GFN1-xTB (tight binding) gives monoclinic ordered MoS₀.₇₅SeTe₀.₂₅ in Pm (-1% uniaxial strain parallel to [010]) (remark: doubtful: it relaxed to a cell whose proportions differ from the given one's by over 8%) a strain energy of 0.819 meV atom⁻¹ and a uniaxial stress (+ tensile, − compressive) of -1.367 GPa.
DFT (PBEsol) gives cubic TiSiO₄ in F4̄3m a Poisson's ratio (Voigt–Reuss–Hill average) of 0.397, a polycrystalline longitudinal sound velocity of 8.970 km s⁻¹, a transverse elastic wave velocity in the polycrystal of 3.706 km s⁻¹ and a Debye temperature (elastic) of 455.6 K.
optB88-vdW gives Co2Cu2AlGaAs2 in Pm (+1.2% biaxial strain in the (100) plane) an electronic density of states near the Fermi level (within about 0.2 eV) of 0.411 states/eV per atom.
PW91 gives CdZnSe2 in P3m1 (at 2 GPa) a lowest zone-center optical phonon frequency (negative if imaginary) of 40.32 cm-1.
DFT (PBE) predicts that BAl2N3 in P3m1 (remark: doubtful: it includes the strain energy of another functional's geometry) has an enthalpy of formation of -1.03 eV/atom.
GFN1-xTB (tight binding) gives trigonal In₆SbAs₂P₃ in P31m (-1% (0001) biaxial strain) a lowest zone-center optical phonon frequency (negative if imaginary) of 19.76 cm-1.
DFT (PBE) predicts that rutile MoO2 in P42/mnm (on the lattice of PtO2) has a spin polarization around the Fermi energy of 35.36 % and a highest spin moment of any atom of 1.625 μ_B.
DFT-LDA gives Nb2CS in P63/mmc (on the lattice of Zr2CS) (remark: doubtful) an electronic density of states near the Fermi level (within about 0.2 eV) of 0.547 states/eV per atom.
DFT (PBE) gives trigonal ordered In₀.₂₅Al₀.₇₅N in P3m1 (at 6 gigapascals) a computed lowest direct band-gap energy E_dir of 1.480 eV.
r2SCAN meta-GGA predicts that rhombohedral PbNbVO₆ in R3 has a net magnetic moment μ of 0.00 μB/atom.
When ZnIn2Se4 (I-4) is measured, a = 5.69, c = 11.4 Å (defect chalcopyrite, 298 K) and the density is 5.36 g/cm³ (defect chalcopyrite, 298 K). DFT (PBE) gives defect chalcopyrite ZnIn₂Se₄ a unit-cell edge length a of 5.809 Å, a unit cell dimension c of 11.77 Å, a mass per unit volume of 5.107 g/cm³, a mean nearest-neighbour distance of 2.541 Å, a smallest first-neighbour distance of indium of 2.638 Å and a longest In–X distance (X = first-shell neighbor) of 2.639 Å.
GFN1-xTB (tight binding) gives NbW6 in C2/m (+3% biaxial strain in the (001) plane, other dimensions held) a strain energy of 59.13 meV atom⁻¹ and an avg. in-plane stress (+ = tension) of 16.77 GPa.